compound  symmetry  system  functional  remark  result
orthorhombic La2Ir3Al9  Cmcm  -  DFT-r2SCAN  -  density 7.46 g/cm³; energy above competing phases -80 meV/atom; cohesive energy 5.28 eV/atom; states at Fermi level 0.36 per eV per atom
monoclinic Ba5SrMg2Si4O16  C2  -  DFT-r2SCAN  -  energy of formation -3.2 eV/atom
TiAs  P63/mmc  interstitial O  LAK  -  change of the cell's net moment with one O atom added 0.00 μB
cubic Li2NiZnSb2  F-43m  -  DFT-r2SCAN  -  energy of formation -0.4 eV/atom
Ba3AgCdS3F3  Pmm2  -  DFT-r2SCAN  -  shear modulus 20 GPa; Young's modulus 53 GPa
rhombohedral SrZrN2  R-3m  no spin  DFT-r2SCAN  -  density 5.89 g/cm³; cohesive energy 5.82 eV/atom
Sn4W4O17  P1  -  r2SCAN+U  -  energy of formation -1.9 eV/atom
orthorhombic CsPrTeCl2  Pnma  -  r2SCAN+rVV10  4f levels left out  computed band gap 2.1 eV
CuPS2  C2/c  (100) surface  r2SCAN+rVV10  -  ionization energy 5.5 eV
trigonal OsIr  P-3m1  -  DFT-r2SCAN  -  volume 14 Å³/atom
orthorhombic YHf3N5  Cmcm  -  DFT-PBEsol  -  net moment 0.0 μB/atom
TaVO4  P2/c  -  r2SCAN+rVV10  -  density 7.57 g/cm³; energy above competing phases 6 meV/atom; cohesive energy 7.09 eV/atom
orthorhombic Hf3Au4Sn4  Pmn2_1  (010)-oriented surface  DFT-r2SCAN  -  surface energy 1.1 J/m2
Gd6Y6Mg3Al10Si6O48  R-3  -  DFT-r2SCAN  -  energy of formation -3.4 eV/atom
orthorhombic SrCoAl4  Pmma  (001)-oriented surface, no spin  DFT-r2SCAN  -  surface energy 0.9 J/m2
tetragonal ZnBeO2  P4_12_12  -  DFT-HSE06  -  computed band gap 4.6 eV